When a slab model of the (101̄1) surface of In₄AuNi₂ (about 7 Å thick (on the ordered crystal's own axes), with Ag for the outermost In) is calculated with HSE, the work function Φ is 4.1 eV.

When neutral Te_Ga (site 5 of 5) in a sheet of Ga₅InTe₃Se₃ (36-atom cell) is calculated with r²SCAN (remark: doubtful), the work function Φ is 4.6 eV.

We ran r²SCAN on a (101̄0)-oriented surface of ZnTi₂N MAX phase (12.9 Å film) and found that its work function Φ is 4.0 eV.

When the (10-10) surface of NbPdSi (space group P-62m) (9.2 Å film) is calculated with LDA (remark: doubtful), the work function Φ is 4.5 eV.

We ran TASK on a neutral Mo-on-Ta antisite (site 2 of 2) in a sheet of Ta2Mo3S10 (30-atom cell) and found that its work function Φ is 6.0 eV.

When the (001) surface of TaW2Mo8 (space group C2/m) (17.8 Å film) is calculated with r2SCAN+SOC, the work function Φ is 4.0 eV.

We ran r²SCAN on a (110)-oriented surface of Hf₃Sb (space group I4̄) (15.7 Å film) and found that its work function Φ is 3.6 eV.

We ran MS1 on a slab model of the (001) surface of TiGe (about 9 Å thick, with Si for the outermost Ti) and found that its work function Φ is 4.7 eV.

We ran GGA-PBEsol on a (101̄1)-oriented surface of Sn₂Mn₃ (space group R3̄m) (17.8 Å film) (remark: not the ground state; doubtful) and found that its work function Φ is 4.6 eV.

When a (110)-oriented surface of Ga₄Co₃Mn (space group P4/mmm) (3.9 Å film) is calculated with r²SCAN, the work function Φ is 4.5 eV.

When a (101̄1)-oriented surface of AlB2-type yttrium diboride (space group P6/mmm) (6.8 Å film) is calculated with SG4, the work function Φ is 3.3 eV.

When a (112̄0)-oriented surface of Ga₂AgAu₂Sc (space group P3̄m1) (6.7 Å film) is calculated with r²SCAN, the work function Φ is 4.6 eV.

When a slab model of the (101̄0) surface of Rh₃MgCa₂ (about 10 Å thick (on the ordered crystal's own axes), with Ba for the outermost Ca) is calculated with r²SCAN, the work function Φ is 2.0 eV.

When a (112̄0)-oriented surface of Ni₂HfAs₂ (space group P3̄m1) (3.9 Å film) is calculated with r²SCAN, the work function Φ is 4.8 eV.

When a (110)-oriented surface of Sn₂Au₃Sb₂ (space group C2/m) (8.1 Å film) is calculated with GGA-PBEsol, the work function Φ is 4.4 eV.

When a (100)-oriented surface of Al₅Mn₂V (space group I4/mmm) (9.5 Å film) is calculated with GGA-PBEsol, the work function Φ is 4.5 eV.

We ran GGA-PBEsol on a slab model of the (112̄0) surface of ZrLiSe₂ (about 11 Å thick, with Te for the outermost Se) and found that its work function Φ is 4.5 eV.

We ran GGA-PBEsol on the (100) surface of CrRh (space group Cmmm) (5.7 Å film) and found that its work function Φ is 4.8 eV.

When the (100) surface of Ti2Zn5Si (space group Pbam) (5.5 Å film) is calculated with HSE, the work function Φ is 3.5 eV.

When neutral Ti_Zr (site 1 of 2) in a sheet of PdTiZr₂Te₈ (36-atom cell) is calculated with GGA-PBEsol, the work function Φ is 4.7 eV.

When a (100)-oriented surface of GaRhLa (space group P4/nmm) (6.4 Å film) is calculated with r²SCAN, the work function Φ is 3.1 eV.

When a (100)-oriented surface of SnRh₂Fe (space group I4/mmm) (4.1 Å film) is calculated with SOGGA, the work function Φ is 4.6 eV.

We ran r2SCAN+SOC on the (11-20) surface of Mg4Pt2GaSi (space group P-6m2) (8.6 Å film) and found that its work function Φ is 4.2 eV.

We ran r²SCAN on the (100) surface of AuSn5P4 (space group I4/mmm) (7.8 Å film) and found that its work function Φ is 4.7 eV.